First-principles data

ZrNbTi2Ge4 (space group Pmmm, #47), superlattice period 1 + 1 by GGA-PBEsol => volume 16.6 Å³/atom